Simulation summary

At the PET-OMat-S (machine-learned potential) level, tetragonal Ga2Co3Fe3C (space group No. 99) shows a shear modulus (VRH average) of 82.66 GPa, a Hill Young's modulus EH of 214.2 GPa, a C11 of 309.5 GPa, a C12 of 91.30 GPa, a C13 of 137.4 GPa and a C33 of 226.2 GPa.